Q: What does DFT (PBEsol) give for tetragonal VTiCN [P4/mmm, tetragonal] (uniaxial strain ∥ [001]: -2%)?
A: The near-Fermi-level density of states (DOS, window half-width ≈ 0.2 eV) is 0.519 states/eV per atom, the average v_F is 5.036 10⁵ m/s and the uniaxial normal stress (compression negative) is -13.75 GPa.

Q: What does PBE+D3 give for T′-La2CuO4 [I4/mmm] (+1% uniaxial strain along [100]) (remark: doubtful)?
A: The near-Fermi-level density of states (DOS, window half-width ≈ 0.2 eV) is 0.137 states/eV per atom.